First-principles data

Formula; Space group; Case; Functional; Remark; Result
monoclinic Hf2Zr2S5Se3; Pm, No. 6; neutral Se vacancy (site 3 of 3), 24-atom supercell; rVV10; doubtful: the moment doesn't fit the electron count, so bands are partly filled on this k-mesh; "net spin moment of the cell 1.451 μB; largest spin moment on one atom 0.228 μB"
tetragonal ordered LiCl0.5Br0.5; P-4m2, No. 115; neutral Br vacancy, relative to the pure elements, supercell of 32 atoms; PBEsol+D3(BJ); doubtful: it includes the strain energy of another functional's geometry; defect formation energy 4.78 eV
trigonal CdHgSSe(11-20) slab; P3m1, No. 156; thickness t = 4.2 Å; DFT (LDA); -; electron affinity 3.78 eV
ScAg2Zn; Cmcm; (001) surface, 4.6 Å film; DFT-r2SCAN; -; work function 3.98 eV
orthorhombic Na2AuBi; Cmcm, No. 63; -; DFT-HSE06; -; "calculated widest gap near the Fermi level 0.669 eV; calculated gap between filled and empty levels 0.669 eV"
monoclinic Cd4HgZn3Se8; Cm, No. 8; neutral Cd vacancy (site 1 of 4), relative to the pure elements, supercell of 32 atoms; PET-OMAD-S (machine-learned potential); -; defect formation energy 2.92 eV
rhombohedral Sn2Ge3SiN8; R3m, No. 160; neutral H at an interstitial site, 28-atom supercell; DFT-r2SCAN; -; largest shift of a host atom 0.365 Å
tetragonal TiAg2Al9; P4/mmm, No. 123; Ga incorporated on the Al sublattice (site 4 of 4), doped with 11.1% gallium; DFT-r2SCAN; -; density of states within about 0.4 eV of the Fermi level 0.392 states/eV per atom